We ran DD-PBE0 on HSE06 geometries on a W_Ti center in rutile titanium(IV) oxide in P4_2/mnm (charge 0, spin 1, about Cs symmetry, nucleus: Ti with 6 O at 1.99 to 2.06 Å, with the most spin) (remark: hardly checked against measurements for such a metal; much of the isotropic part may be the PAW potential's error; the orbital term is left out, and may be large) and found that its ⁴⁷Ti isotropic hyperfine coupling constant is 12.1 MHz.